{"compound": "CdZnS2", "space_group": "Pmc21, No. 26", "system": "N atom occupying a S lattice site, site 2b at 0.5 0.35 0.85", "method": "HSE06", "(0/-1) level relative to the valence band maximum [eV]": 0.63, "(0/-1) level's depth below the conduction band minimum [eV]": 1.99}